DFT (PBE) run on ScInAlGaO₆ (R3, #146) finished: ΔH_mix relative to In₂AlGaO₆ (R3) and Sc₂AlGaO₆ (R3) = 7.830 meV per atom